Simulation summary

TiNiAl$_2$, (001)-oriented film, about 12 Å thick (on the ordered crystal's own axes), with Ag for the outermost Al
functional: r2SCAN meta-GGA
work function: 4.13 eV